{"formula": "(010)-oriented monoclinic Ag₅F₆ surface", "sg": "C2/m, monoclinic", "case": "t_film = 4.9 Å", "xc": "HISS", "electron work function [eV]": 6.11}
{"formula": "monoclinic TaInO₄", "case": "Al_{In} center, 1-in-8 replacement", "xc": "r2SCANh", "computed maximum gap around the Fermi energy [eV]": 5.154, "computed HOMO-LUMO gap [eV]": 5.154}
{"formula": "monoclinic Pt₄Pd₄Si", "sg": "Cm, monoclinic", "xc": "GGA-PBEsol", "mean atomic volume [A^3/atom]": 14.5}
{"formula": "hexagonal ordered YTe₀.₅Se₀.₅", "sg": "P6₃/mmc, hexagonal", "case": "Te_{Se}⁰ center, supercell size: 32 atoms", "xc": "SG4", "DOS within ~0.4 eV of E_F [states/eV per atom]": 0.375}
{"formula": "HfMoGe", "sg": "Pnma", "xc": "LAK", "DOS within ~0.4 eV of E_F [states/eV per atom]": 0.390}
{"formula": "monoclinic Sn₃Ge₃Se₄Te₂", "sg": "Cm, monoclinic", "case": "I_{Te} center (next to 4 Ge and 2 Sn), 1-in-6 replacement", "xc": "r2SCAN-L", "remark": "doubtful: it includes the strain energy of another functional's geometry", "substitutional energy [eV]": 0.60}
{"formula": "tetragonal Al₂SiS", "sg": "I4̄2d, tetragonal", "xc": "HSE", "computed band gap [eV]": 1.75}
{"formula": "hexagonal Al₃CoNb₂", "sg": "P6₃/mmc, hexagonal", "xc": "WC", "DOS within ~0.4 eV of E_F [states/eV per atom]": 0.693}
{"formula": "triclinic Ge₂SbSe₃", "sg": "P1̄, triclinic", "case": "V_{Se}⁰ center (next to 3 Ge), 36-atom supercell, elemental reference states", "xc": "rVV10", "formation energy E_f [eV]": 1.43}
{"formula": "Hf5ZrB3N2", "sg": "P1", "xc": "MS-B86bl", "remark": "doubtful: it includes the strain energy of another functional's geometry", "ΔH_f [eV per atom]": -0.94}
{"formula": "monoclinic ordered Sc₂As₀.₅Sb₀.₅Bi", "sg": "P2/m, monoclinic", "case": "Te_{Sb} center, 1-in-4 replacement", "xc": "LDA", "DOS within ~0.4 eV of E_F [states/eV per atom]": 0.281}
{"formula": "orthorhombic ordered CdS₀.₂₅Se₀.₅Te₀.₂₅", "sg": "Pma2, orthorhombic", "case": "Bi_{Cd} center (next to 1 S, 1 Se and 2 Te), 1-in-16 replacement", "xc": "r²SCAN", "length of lattice vector a [Å]": 8.684, "b-axis lattice constant [Å]": 8.906, "lattice constant c [Å]": 6.158, "⟨d⟩ from the doped site to its 4 NNs [Å]": 2.964, "relative variation of the volume per atom [%]": 1.257}